Computed values

PbTi4O9 (C2) was studied in r2SCAN, where its average electron effective mass equals 4.05 m_e. Within LDA, PoBiBr (P3m1) is found to have an average electron effective mass of 0.11 m_e. AgBC4PN3 (R3m) (ε_[11-20] = +1.2%, uniaxial) was studied in r2SCAN+D3(BJ) (remark: doubtful), where its average electron effective mass equals 3.31 m_e. anatase TiO2 (I41/amd) (+2.25% shear strain between [001] and [100]) was studied in optB88-vdW, where its average electron effective mass equals 0.59 m_e. Experimentally, unstrained TiO2 (anatase, I41/amd) has an electron mass of 1 m_e (single crystal).